Computed values

When thorium vanadium oxide (ThVO4) in #141 is calculated with r²SCAN, the density is 6.57 g/cm³, the energy above competing phases is 48 meV/atom and the cohesive energy is 7.03 eV/atom.